Sn2GeSi9 in P1, P-on-Sn substitution (P_Sn) (next to 2 Ge and 2 Si), site fraction 1/4; SCAN; computed gap between filled and empty levels 0.000 eV
Y3Sc3In2N8 in R-3m, C-on-N substitution (C_N) (site 3 of 4), site fraction 1/24; sX-LDA; computed gap between filled and empty levels 0.534 eV; net spin moment of the cell 1 μB; largest spin moment on one atom 0.383 μB
GeAs2Te4 in R-3m; DFT-LDA; computed gap between filled and empty levels 0.169 eV
InGa4As2Sb3 in Cm, neutral Sb vacancy (next to 4 Ga), 30-atom cell; HSE; computed gap between filled and empty levels 0.000 eV